DFT results

r2SCAN-D4/SMD//B3LYP-D4 with no outer waters and a literature proton hydration energy gives the aqueous half-reaction [SnF4(H2O)2] + 2 e⁻ ⇌ [SnF4]²⁻ + 2 H2O (remark: the same calculation in ωB97M-V/SMD missed its lab check; the method's mean absolute error on like measurements is 0.26 V) a standard half-cell reduction potential versus SHE of -0.30 V. HSE06-D3(BJ)//r2SCAN+rVV10 predicts that the reaction MoF6 → MoF5* + F* (with one of the surface's O pulled off it and onto the Mo in the product's settled form) on OH-terminated amorphous HfO$_{2}$ (6.7 OH nm⁻²) (in-plane cell area 1.19 nm²) (remark: not checked against measurements; one patch of a glass that a learned potential made; other bonds change too) has a reaction energy to the adsorbed products relative to the separated reactants (annealed surface) of -3.33 eV. GGA-PBEsol predicts that 5-atom Cu cluster on H-covered Ge(100)-(2×1), each dimer atom bearing one H (lowest-energy structure found, unreacted with the surface) (remark: the same calculation in r2SCAN+rVV10 missed its lab check; an atom lies within the surface; may include a change of the surface itself; includes the cost of raising sunken adatoms to the surface; rests on an intact structure that is metastable against reacting with the surface) has a detachment energy of one atom to an isolated adatom of 0.94 eV. LAK on r2SCAN geometries predicts that an O atom (neighbours Ga at 1.82 Å (which has 4 O), Ga at 1.85 Å (3 O), Ga at 2.18 Å (5 O); 2.17 Å from the defect) at an O vacancy holding one H (charge 0; as H on metal; the missing O was bonded to 3 Ga; nearest metals Ga at 2.2 Å, Ga at 2.4 Å, Ga at 2.6 Å, Ga at 3.1 Å and Ga at 3.3 Å) in amorphous Ga2O3 (remark: a learned potential made the glass; this form is never the stable one in HSE06) has a l = 0 component of the spin population in the atom's PAW augmentation sphere of 0.005 electrons and a p-electron spin moment of the atom within its PAW sphere of 0.055 electrons. r2SCAN on r2SCAN+rVV10 geometries gives an N atom (in C10H26HfN3; bonded to H, C and Hf; accepting an H bond from O) of the adsorbed product of the step O-Hf(NEt2)3* → O-Hf(NHEt)(NEt2)2* + CH2=CH2 (earlier: Hf(NEt2)4 binds at O-H and loses NEt2 as HNEt2) on α-cristobalite SiO$_{2}$(101) slab with single (Q3) silanols at a coverage of 4.9 nm⁻² (θ = 0.61 nm⁻²) (remark: the product may have lower forms) an initial-state Bader charge of N (no core hole) of -1.33 e, a N Bader charge (core-hole state, incl. hole charge) of -1.23 e and an adsorbate Bader electron gain in the core-hole state (overstates charge transfer) of 0.15. HISS gives the V$_{\mathrm{O}}$-H$_{\mathrm{i}}$ associate in bixbyite In$_{2}$O$_{3}$ (total magnetic moment 1 μB for q = +2 and 0 μB for q = +1, metastable configuration at q = +1) (remark: one charge is never the lowest (negative U); the pair isn't bound at some charges) a mass-weighted structural difference ΔQ = (Σ m$_{i}$ ΔR_i²)^½ between charge states +2 and +1 of 3.36 amu^½ Å and a largest atomic displacement between the +2 and +1 charge states of 0.19 angstrom. RPBE + transition-state theory with r2SCAN vibrations predicts that Hf$_{\mathrm{i}}$ in AlHf in Cmcm (remark: the same calculation in r2SCAN missed its lab check on diffusion in compounds; its lowest form is Hf on Al's site plus Al interstitial; a lower path may exist) has a lg D of the migrating defect in the [010] direction (b axis), D in cm² s⁻¹, 300 °C of -17.9. r2SCAN on r2SCAN+rVV10 geometries gives the reaction B-N + HF → B-F + H-N of one molecule with one B-N bond in sp²-bonded amorphous BN (bond selected as typical, B–N distance 1.46 Å, first shell of 3 N for the attacked B and 3 B for the leaving N, B–N–B angles involving the bond 121°, 129°) (remark: not checked against measurements; the glass is a bond-switching model) an energy of the pre-reaction complex relative to the gas-phase molecule and the bare glass of -0.39 eV. optB88-vdW//rev-vdW-DF2 gives an Al$_{3}$Nb(213) slab in I4/mmm (outer planes as cut: Al/Al/Nb/Al at depths of 0.0/0.4/0.7/1.1 Å, axes: 3.8 × 3.8 × 8.6 Å) (remark: not checked against measurements) a vacuum work function of 4.31 eV. transition-state theory with Eckart tunneling on ωB97M-V//ωB97X-D3(BJ) gives the gas-phase reaction Si(CH3)3(N(CH3)2) + B(OH)(OSiH3)2 → Si(CH3)3(OB(OSiH3)2) + HN(CH3)2 (second reactant: a molecular model of boron's hydroxyl; surface modeled: silica) (remark: not checked against measurements; part of the path wasn't followed, so the barrier may be higher) a log10 rate constant (cm3 molecule-1 s-1, 100 °C, high-P limit) of -21.9, a log10 rate constant (cm3 molecule-1 s-1, 200 °C, high-P limit) of -20.8, a log10 rate constant (cm3 molecule-1 s-1, 300 °C, high-P limit) of -20.0 and a log10 rate constant (cm3 molecule-1 s-1, 400 °C, high-P limit) of -19.5. r2SCAN+rVV10//rev-vdW-DF2 gives CH$_{2}$N(CH)CHC_ad → CH$_{2}$N(C)CHC_ad + H_ad on δ-Ni$_{2}$Si (100) (Ni-terminated, axes b < a < c) (remark: not checked against measurements) a reaction energy for separately adsorbed reactants and products of 0.39 eV. B2GP-PLYP-D3(BJ)//ωB97X-D3(BJ) gives the gas-phase dissociation AlH2(tBu) → AlH2 + tBu (remark: not checked against measurements) a bond cleavage energy at 0 K of 2.86 eV. binary-encounter-Bethe (BEB) theory on Hartree-Fock orbitals with an ωB97M-V threshold gives gaseous C2F4 (name: tetrafluoroethylene) (remark: not checked against measurements) a 12 eV total electron ionisation (EI) cross-section of 0.141 Å², a 15 eV total electron ionisation (EI) cross-section of 0.393 Å², a 20 eV total electron ionisation (EI) cross-section of 0.802 Å², a 30 eV total electron ionisation (EI) cross-section of 2.57 Å², a 50 eV total electron ionisation (EI) cross-section of 4.94 Å² and a 70 eV total electron ionisation (EI) cross-section of 6.03 Å². r2SCAN+rVV10 predicts that a wurtzite AlN(0001) capacitor with short-circuited Nb(110) electrodes (8 cation planes thick, bcc Nb strained to fit the film, abrupt single-domain model, at the interface that the polarization points away from) (remark: not checked against measurements) has a N$_{contacts}$/A for N(film)–Nb(electrode) of 16.5 per nm², a d$_{min}$(N_film–Nb_electrode) of 2.11 angstrom, an average N(film)–Nb(electrode) contact distance of 2.31 angstrom, a N$_{contacts}$/A for Al(film)–Nb(electrode) of 34.5 per nm², a d$_{min}$(Al_film–Nb_electrode) of 2.84 angstrom and an average Al(film)–Nb(electrode) contact distance of 3.16 angstrom. r2SCAN+rVV10 predicts that the Ru adatom on pseudomorphic 2 ML Nb/Ta(110) (remark: the added element's arrangement is assumed) has a nearest-neighbour distance to Nb at the preferred adsorption site of 2.38 angstrom, an elevation above the unadsorbed surface's outermost atom at the energetically lowest site of 1.69 angstrom, a Bader partial charge at the energetically preferred site of -0.93 e and a Hirshfeld spin moment (absolute value) of the adsorbed atom at its global-minimum adsorption site of 0.00 μB. HSE06-D3//r2SCAN+rVV10 gives BCl3 adsorbed on fluorinated wurtzite ZnO(10-10), with 11.9 F per nm² (coverage 0.75 per nm², reacted: split into BCl2 (on O) and Cl (on Zn), 1 B-Cl bond opened) (remark: not checked against measurements; the surface is metastable, as it has a lower form; other products may be lower) a reactive adsorption energy from the gas (negative if exothermic) of -1.82 eV.